Simulation summary

ordered CdSe0.2S0.8 [R3m], substitutional Tb on the Cd site, at (0, 0, 0.8) on Wyckoff site 3a, growth optimized to form this defect by r2SCAN+rVV10 with HSE06 band edges -> formation energy (EF = Eg/2) 0.50 eV
alpha-Al2O3, complex formed by substitutional C on the Al site and substitutional Ge on the Al site by HSE06 (remark: C_Al–Ge_Al(-2) has rearranged away from the named sites; the host may rearrange around C_Al–Ge_Al(-2)) -> metastable (−1/−2) double acceptor level above the valence band 5.19 eV, metastable (−1/−2) double acceptor level below the conduction band 2.91 eV
CuMg2GaSe4 [I-42m], Cu on Mg's site, in the growth that favours it most by r2SCAN with HSE06 band edges (remark: further charges may be stable) -> formation energy (EF = Eg/2) 0.19 eV
Rh3LaSi2 [P6/mmm], (11-21) surface, half a plane of Rh termination above LaRh2Si2 by r2SCAN -> average surface stress (fxx + fyy)/2 (positive in tension) 2.3 N/m
GaInZnO4 [R3m], substitutional Mg on the Ga site by r2SCAN with HSE06 band edges (remark: further charges may be stable) -> no. of unpaired electrons for defect charge 0 1, no. of unpaired electrons for defect charge -1 0.00
B2 RhAl [Pm-3m], (100) surface, ending in half a plane of Al over Rh by r2SCAN -> Δz of surface Al (positive away from the slab center) -0.20 Å
Sn2Au7Rb4 [R-3m], (10-11) surface, RbAu termination above 2 Au by r2SCAN -> work function φ 2.6 eV
K2(OH)Br [P21/m], Cl on O's site by HSE06 -> (+1/0) donor level above the valence band 3.64 eV, (+1/0) donor level below the conduction band 1.53 eV, (0/−1) acceptor level above the valence band 3.65 eV, (0/−1) acceptor level below the conduction band 1.52 eV